DFT results

compound, system, functional, "number of atoms left out of place (interstitial, shifted or on another element's site)", number of atoms that took a like atom's site, final distance of the struck atom from its site [Å]
Sb2Te3 (diantimony tritelluride), "Sb PKA, tetradymite structure, bonded to 6 Te, 140-atom cell at 0 K, at r2SCAN+rVV10's lattice, kicked about 3° off [10-10], 42° from pointing at a bonded neighbour, on a line that passes 2.1 Å from the Te atom 2.4 Å ahead, one trajectory after a recoil of 9.95 eV", r2SCAN molecular dynamics, 1, 0.00, 2.6